When Zn2Al4Si5O18 (space group Cccm) is calculated with r2SCAN, the Λ at κ_cum/κL = 0.5 (r2SCAN phonon BTE, 300 K) is 31.5 nm and the four-phonon (4ph) share of scattering among the phonons responsible for heat transport at 300 K from the Peierls–Boltzmann equation in r2SCAN is 11.5 %. We ran r2SCAN on Y2AuSe (space group Cmcm) and found that its Λ at κ_cum/κL = 0.5 (r2SCAN phonon BTE, 300 K) is 16.5 nm and its four-phonon (4ph) share of scattering among the phonons responsible for heat transport at 300 K from the Peierls–Boltzmann equation in r2SCAN is 12.0 %. We ran r2SCAN on Cr₂TeO₆ (space group P4₂/mnm, tetragonal) and found that its Λ at κ_cum/κL = 0.5 (r2SCAN phonon BTE, 300 K) is 123.6 nm and its four-phonon (4ph) share of scattering among the phonons responsible for heat transport at 300 K from the Peierls–Boltzmann equation in r2SCAN is 3.0 %. When Cu₂Te (copper(I) telluride) (space group C2/m, monoclinic) is calculated with r²SCAN+rVV10, the Λ at κ_cum/κL = 0.5 (r2SCAN phonon BTE, 300 K) is 17.9 nm and the four-phonon (4ph) share of scattering among the phonons responsible for heat transport at 300 K from the Peierls–Boltzmann equation in r2SCAN is 7.5 %. When YMnGaO₅ (space group Pbam, orthorhombic) is calculated with r2SCAN, the Λ at κ_cum/κL = 0.5 (r2SCAN phonon BTE, 300 K) is 78.8 nm and the four-phonon (4ph) share of scattering among the phonons responsible for heat transport at 300 K from the Peierls–Boltzmann equation in r2SCAN is 2.6 %. When Li₂HfP₂ (space group P3̄m1, trigonal) is calculated with r²SCAN+rVV10, the Λ at κ_cum/κL = 0.5 (r2SCAN phonon BTE, 300 K) is 53.1 nm and the four-phonon (4ph) share of scattering among the phonons responsible for heat transport at 300 K from the Peierls–Boltzmann equation in r2SCAN is 4.5 %. We ran r2SCAN on Er₂GaTe (space group Cmcm, orthorhombic) and found that its Λ at κ_cum/κL = 0.5 (r2SCAN phonon BTE, 300 K) is 43.4 nm and its four-phonon (4ph) share of scattering among the phonons responsible for heat transport at 300 K from the Peierls–Boltzmann equation in r2SCAN is 6.9 %. When Y₄CuI₅ (space group C2/m, monoclinic) is calculated with r2SCAN, the Λ at κ_cum/κL = 0.5 (r2SCAN phonon BTE, 300 K) is 11.5 nm and the four-phonon (4ph) share of scattering among the phonons responsible for heat transport at 300 K from the Peierls–Boltzmann equation in r2SCAN is 7.9 %. When Y₅CuTe₄ (space group I4/m, tetragonal) is calculated with r²SCAN+rVV10, the Λ at κ_cum/κL = 0.5 (r2SCAN phonon BTE, 300 K) is 28.1 nm and the four-phonon contribution to the total scattering rate of heat-carrying phonons at 300 K (dispersion-corrected r2SCAN) is 13 %. When ZrMoN2 (space group Pnma) is calculated with r²SCAN+rVV10, the Λ at κ_cum/κL = 0.5 (r2SCAN phonon BTE, 300 K) is 36.0 nm and the four-phonon (4ph) share of scattering among the phonons responsible for heat transport at 300 K from the Peierls–Boltzmann equation in r2SCAN is 3.0 %. When InAlO₂ (space group R3̄m, rhombohedral) is calculated with r2SCAN, the Λ at κ_cum/κL = 0.5 (r2SCAN phonon BTE, 300 K) is 49.8 nm, the four-phonon (4ph) share of scattering among the phonons responsible for heat transport at 300 K from the Peierls–Boltzmann equation in r2SCAN is 9.4 % and the lattice thermal conductivity enhancement on isotopic purification at 300 K (r2SCAN) is 0.2 %. When SrAs₂P (space group C2/m, monoclinic) is calculated with r²SCAN+rVV10, the Λ at κ_cum/κL = 0.5 (r2SCAN phonon BTE, 300 K) is 20.6 nm and the four-phonon (4ph) share of scattering among the phonons responsible for heat transport at 300 K from the Peierls–Boltzmann equation in r2SCAN is 7.0 %. We ran r2SCAN on Ba₂MnTe₃ (space group Pnma, orthorhombic) and found that its Λ at κ_cum/κL = 0.5 (r2SCAN phonon BTE, 300 K) is 17.3 nm and its four-phonon (4ph) share of scattering among the phonons responsible for heat transport at 300 K from the Peierls–Boltzmann equation in r2SCAN is 9.5 %. When CuMnGaSe₃ (space group Cm, monoclinic) is calculated with r2SCAN, the Λ at κ_cum/κL = 0.5 (r2SCAN phonon BTE, 300 K) is 99.0 nm and the four-phonon (4ph) share of scattering among the phonons responsible for heat transport at 300 K from the Peierls–Boltzmann equation in r2SCAN is 16.0 %. We ran r2SCAN on Ca₂VO₃ (space group P3̄m1, trigonal) and found that its Λ at κ_cum/κL = 0.5 (r2SCAN phonon BTE, 300 K) is 33.5 nm and its four-phonon (4ph) share of scattering among the phonons responsible for heat transport at 300 K from the Peierls–Boltzmann equation in r2SCAN is 6.7 %. We ran r2SCAN on CuGeAsSe (space group R3m, rhombohedral) and found that its Λ at κ_cum/κL = 0.5 (r2SCAN phonon BTE, 300 K) is 126.4 nm and its 4ph share of heat-carrying phonon scattering at T = 300 K in r2SCAN is 12.9 %.